Simulation summary

Experiment gives unstrained WSe2 (hexagonal, P63/mmc) a = 3.29, c = 12.95 Å and a density of 9 g/cm³.
Q: What does PBE+D3(BJ) give for 2H-tungsten diselenide (uniaxially strained by +3% along [11-20])?
A: The c is 12.73 Å, the volumetric mass density is 9.341 g/cm³, the nearest-neighbor distance averaged over all atoms is 2.529 Å, the shortest bond length from Se to its first coordination sphere is 2.529 Å, the maximum distance from Se to its first-shell neighbors is 2.551 Å and the mean transverse strain ε_trans is -0.519 %.

Q: What does PBE+D3(BJ) give for AuHO (space group Aem2) (-1.6% equibiaxial strain in (100))?
A: The c is 5.599 Å, the volumetric mass density is 9.540 g/cm³, the nearest-neighbor distance averaged over all atoms is 1.363 Å, the shortest bond length from H to its first coordination sphere is 0.988 Å and the maximum distance from H to its first-shell neighbors is 0.988 Å.

Task: estimate the PBEsol result for ordered Mg0.5Zn0.5O (space group I-42d) (+1% equibiaxial strain in (100)).
Answer: c 9.284 Å, volumetric mass density 4.245 g/cm³, nearest-neighbor distance averaged over all atoms 1.974 Å, shortest bond length from Zn to its first coordination sphere 1.983 Å, maximum distance from Zn to its first-shell neighbors 1.984 Å and (100) out-of-plane strain -1.575 %

Task: estimate the PBE result for Zn2Sb (space group P4/nmm) (remark: doubtful).
Answer: c 6.393 Å

Q: What does PBEsol give for ordered Ge0.5Si0.5O2 (space group P63) (remark: doubtful)?
A: The c is 8.901 Å.

Task: estimate the PBE result for CaPbHfTiO6 (space group I-4) (-2% biaxial strain in the (110) plane).
Answer: c 7.981 Å, volumetric mass density 7.549 g/cm³, nearest-neighbor distance averaged over all atoms 2.076 Å, shortest bond length from O to its first coordination sphere 1.923 Å, maximum distance from O to its first-shell neighbors 2.110 Å and (110) out-of-plane strain 1.499 %

Task: estimate the PBE result for RuZrMo4N6 (space group P3m1) (-1% uniaxial strain along [1-100]).
Answer: c 17.08 Å, volumetric mass density 8.830 g/cm³, nearest-neighbor distance averaged over all atoms 2.152 Å, shortest bond length from Ru to its first coordination sphere 2.080 Å, maximum distance from Ru to its first-shell neighbors 2.251 Å and mean transverse strain ε_trans 0.270 %

Experimentally, unstrained AgGaSe2 (chalcopyrite, I-42d) has a = 5.973, c = 10.85 Å and a density of 5.84 g/cm³ (X-ray).
Task: estimate the PBEsol result for chalcopyrite AgGaSe2 (space group I-42d) (+0.8% uniaxial strain along [100]).
Answer: c 11.11 Å, volumetric mass density 5.688 g/cm³, nearest-neighbor distance averaged over all atoms 2.478 Å, shortest bond length from Ga to its first coordination sphere 2.437 Å, maximum distance from Ga to its first-shell neighbors 2.438 Å and mean transverse strain ε_trans -0.344 %